DFT results

According to v2-sregTM, AgAuNiRhMg4 (R3m, rhombohedral) (1 + 1 superlattice) has a density of states N(E) averaged over approximately EF ± 0.4 eV of 0.447 states/eV per atom. At the vdW-DF-C09 level, Ag2AuPt (R-3m, rhombohedral) (1 + 1 superlattice) shows a density of states N(E) averaged over approximately EF ± 0.4 eV of 0.330 states/eV per atom. At the r2SCAN level, TiCu2Al (P4/mmm) shows a density of states N(E) averaged over approximately EF ± 0.4 eV of 0.455 states/eV per atom, a spin polarisation of the electronic states near the Fermi level of 16.39 % and a largest on-site spin moment of 0.730 μ_B. According to revTPSS, Ni3NbTa (P4mm, tetragonal) (1 + 1 superlattice) has a density of states N(E) averaged over approximately EF ± 0.4 eV of 0.599 states/eV per atom.